First-principles data

| Compound | Space group | Case | Functional | Remark | Result |
|---|---|---|---|---|---|
| amorphous indium gallium zinc oxide with an atomic ratio of In:Ga:Zn = 3:1:1 | - | O atom (neighbours Zn at 1.93 Å (which has 4 O), In at 2.10 Å (5 O), In at 2.18 Å (6 O), In at 2.22 Å (6 O)), defect-free, quenched sample 5 | LAK ΔSCF on r2SCAN geometries | not checked against measurements; a learned potential made the glass | O 1s XPS binding energy shift vs. the mean over O atoms in the defect-free film 0.22 eV |
| surface reaction SiHF₃_ads → SiHF₂_ads + F_ads on Ti₅Si₃(0001), Si/Ti termination | - | - | RPBE//rev-vdW-DF2 | the program warned about an electronic state; the barrier may be too low, as DFT didn't follow the whole path; it probably has a faster way to split | transition-state energy relative to the adsorbed reactant 0.18 eV; apparent activation barrier, referenced to the gas-phase reactant -0.86 eV |
| Re-doped β-Ga₂O₃ (C2/m, 4.17% of Ga sites substituted, 1.6×10²¹ cm⁻³) | - | periodic array of neutral dopants, site beside 6 O, at the undoped r2SCAN lattice, site symmetry m, no spin-orbit coupling | HSE06 on r2SCAN geometries | not checked against measurements | Re d-band center (minority spin, in the conduction band) relative to the valence band maximum 6.47 eV; minority-spin Re d resonant band minimum in the conduction band relative to the VBM 6.17 eV; top of the minority-spin-channel Re d band inside the conduction band, referenced to the VBM 6.75 eV; occupation of the minority-spin Re d state in the CB 0.0 %; Re character of the minority-spin Re d resonance in the conduction band 66 % |
| exit-channel complex of the protolysis NiCl₂(g) + HBr(g) → NiBrCl(g) + HCl(g) | - | triplet | ωB97M-V//ωB97X-D3(BJ) | not checked against measurements | enthalpy minus the summed enthalpies of the isolated reactants, all at 298 K -48.6 kJ/mol |
| GaN | - | Liᵢ–B_Ga, charge +1, atom: N with 1 B at 1.68 Å, 3 Ga at 2.01 to 2.05 Å and 1 Li at 2.29 Å, 1.7 Å from the defect | HSE06 ΔSCF on r2SCAN geometries | such values missed their lab check | N 1s core-level binding energy shift from the defect-free crystal 0.71 eV |
| MgO | - | point defect Zr_Mg, charge 0, spin 1, about D4h symmetry, nucleus: O with 5 Mg at 1.98 to 2.12 Å and 1 Zr at 2.28 Å, 2.28 Å from the atom with the most spin, mean of 2 alike | DFT-HSE06 | - | a_iso(¹⁷O) -0.13 MHz; A_dip(¹⁷O) (A∥ = A_iso + 2A_dip) 3.28 MHz; eQV_zz/h at the ¹⁷O nucleus -0.13 MHz; asymmetry parameter of the electric-field-gradient (EFG) tensor 0.00; net spin within the atom's Voronoi cell 0.105 electrons; p-projected spin magnetization within the atom's PAW sphere 0.033 electrons |
| Si | Fd3̄m | ordered alloy formed by replacing 1 out of every 32 Si atoms with Ge, neutral Si31Ge cell of symmetry I-43m | DFT-r2SCAN | good to about 1 Å³ | ΔV per Ge atom vs. the undoped host 2.2 Å^3 |
| rutile SnO₂ | P4₂/mnm | point defect Ni_Sn, in its lowest form at each charge | DFT-r2SCAN | not checked against measurements | relaxation volume ΔV_rel of the -2 charge state, Fermi energy at the valence band edge 0.7 Å^3; ΔV_rel (q = -2, E_F = E_C) -16.4 Å^3 |
| layered Ruddlesden-Popper perovskite Sr₄Hf₃O₁₀ | - | (001) film at +2% biaxial strain, space group P21/c | DFT-PBEsol | not checked against measurements; the Ruddlesden-Popper cell can't hold tilts that may lower it | min. optical phonon freq. at Γ (34 atoms/cell, no NAC) 52 cm-1; maximum zone-center optical frequency ω_max for the 34-atom cell excluding LO-TO splitting 776 cm-1 |
| reaction Ru(cymene)(tmm)* → Ru(cymene)* + tmm* on Ru(0001) precovered with 1.9 tmm per nm² | - | 1.59 nm² cell, cymene: p-cymene, tmm: trimethylenemethane | harmonic transition-state theory on RPBE//rev-vdW-DF2 | only an estimate, as no saddle converged; may be too fast, as any rise to the separated fragments isn't counted; the reactant is unbound in this method, so this means little | log₁₀ of the forward rate constant k_f (s⁻¹) at 200 °C -20.0; log₁₀ of the forward rate constant k_f (s⁻¹) at 300 °C -14.1; log₁₀ of the forward rate constant k_f (s⁻¹) at 400 °C -10.0 |
| NbN | P-6m2 | Ag on N's site, rich limits set by the pure elements or spontaneous vacancies, ignoring other compounds | PBEsol on r2SCAN geometries | not checked against measurements | solution energy of Ag under Nb-rich conditions, relative to bulk Ag 8.80 eV; solution energy of Ag under N-rich conditions, relative to bulk Ag 11.46 eV |
| amorphous In-Ga oxide (In:Ga = 1:1) | - | Ga atom (bonded to 4 O; 3.54 Å from the defect) at an O vacancy (charge +2; the missing O was bonded to 2 In and 2 Ga; nearest metals Ga at 2.0 Å, Ga at 2.1 Å, In at 2.4 Å, In at 2.5 Å and Ga at 3.2 Å) | LAK on r2SCAN geometries | such values missed their lab check; a learned potential made the glass | ⁷¹Ga C_Q -17.0 MHz |
| gaseous CH3N(CH3)Si(N(CH3)2)(PH2)N(CH3)CH3 | - | - | ωB97X-D3(BJ) | - | molecular dipole moment 1.76 D |
| ordered Hf₀.₅Zr₀.₅O₂ | Pc | Y_Hf–F_O, an ordered alloy, in its lowest form at each charge | DD-r2SCAN | not checked against measurements | lowest diagonal component of the elastic dipole tensor in its principal axes, for charge state -2 and a Fermi level at the valence band edge (positive if it swells the crystal) 7.6 eV; second-largest principal value of the elastic dipole tensor P_ij at q = -2 with the Fermi level at the valence band edge (positive sign for expansion) 15.9 eV; elastic dipole tensor, max. principal value (q = -2, E_F at VBM, > 0 for expansion) 26.2 eV |
| pristine AlN (101̄0) facet | - | C atom (bonded to H, 2 C and N; one of 2 alike) of intact adsorbed SiH3(NiPr2), coverage 1.08 per nm² | r2SCAN ΔSCF on r2SCAN+rVV10 geometries | not checked against measurements; at best metastable, as a reacted form is lower | core-level C 1s binding-energy shift (relative to C bonded to H, N and 2 C in gaseous SiH3(NiPr2)) 0.06 eV; initial-state part of the C 1s shift (relative to C bonded to H, N and 2 C in gaseous SiH3(NiPr2)) 1.29 eV; final-state (screening) part of the C 1s shift (relative to C bonded to H, N and 2 C in gaseous SiH3(NiPr2)) -1.23 eV |
| gas-phase dissociation Cr(CO)4(PMe3) → Cr(CO)3(PMe3) + CO | - | - | r2SCAN-D4//ωB97X-D3(BJ) | not checked against measurements | bond dissociation energy (BDE) at 0 K 1.99 eV |